When the reaction GaCl(g) + H* → GaHCl* (insertion in a surface bond) at a surface In atom on H-covered InN(0001) (H on three top atoms in four, 1.30 nm² cell) is calculated with r2SCAN+rVV10, the Ga-In bond length of the newly formed bond in the product is 2.63 Å and the Ga-H bond length of the newly formed bond in the product is 1.54 Å.